DFT results

CsTaS$_4$ [Cm, no. 8], start: r²SCAN; derived from DFT (r²SCAN); starting DFT (r2SCAN) gap for G0W0 1.57 eV